formula; symmetry; case; functional; EA [eV]
SrSnS2; P21/m; (100) surface, 12.6 Å film; HISS; 3.32